First-principles data

When La<sub>2</sub>Y (P-3m1) is calculated with DFT (r2SCAN), the spectral extent of optical hyperbolicity is 0.00 eV and the avg. Im ε<sub>inter</sub> for λ from 800 to 2500 nm is 39. We ran DFT (r2SCAN) on Ca2CuO2Cl (R-3m) and found that its unsigned quadrupole coupling constant (QCC) of Cu is 52.0 MHz, its maximum copper nuclear quadrupole resonance (NQR) frequency is 26.0 MHz, its main component V<sub>zz</sub> of the EFG tensor at O is 5.33 ×10²¹ V/m², its asymmetry parameter η of the O EFG tensor is 0.00, its unsigned quadrupole coupling constant (QCC) of O is 3.30 MHz and its maximum oxygen nuclear quadrupole resonance (NQR) frequency is 0.989 MHz. When BiCuO<sub>3</sub> (Pnma) is calculated with DFT (r2SCAN), the effective mass of holes in the b direction is 2.9 mₑ, the hole mass parallel to the c-axis is 3.1 mₑ and the hole effective mass along [100] is 3.4 mₑ. We ran DFT (r2SCAN) on Ni<sub>2</sub>SrZn<sub>2</sub> (Fddd) and found that its absorptive part of the interband relative permittivity at 0.5 eV is 77, its absorptive part of the interband relative permittivity at 0.75 eV is 41, its absorptive part of the interband relative permittivity at 1 eV is 37, its absorptive part of the interband relative permittivity at 1.25 eV is 28, its absorptive part of the interband relative permittivity at 1.5 eV is 23 and its absorptive part of the interband relative permittivity at 2 eV is 15.